Computed values

| formula | symmetry | functional | remark | formation energy [eV per atom] |
|---|---|---|---|---|
| SnZrSe2Te2 | #12 | PET-MAD-S 1.6 (machine-learned potential) | - | -0.79 |
| Y3Sb2S | #164 | r2SCAN+SOC | - | -1.67 |
| TaSc3N4 | #65 | OFR2 | - | -2.01 |
| Hf2MoPd | Fm-3m | DFT-HSE06 | doubtful: it includes the strain energy of another functional's geometry | -0.43 |
| ScRh2CuB | P4/mmm | MS2 | doubtful: it includes the strain energy of another functional's geometry | -0.51 |
| GaCu3Y2 | #8 | optPBE-vdW | doubtful: it includes the strain energy of another functional's geometry | -0.41 |
| ordered Hf0.5Ti2.5Fe2Ni | #139 | DFT-r2SCAN | - | -0.22 |
| VAg2KO4 | #121 | r2SCAN+rVV10 | doubtful: it relaxed to a cell whose proportions differ from the given one's by over 8% | -1.66 |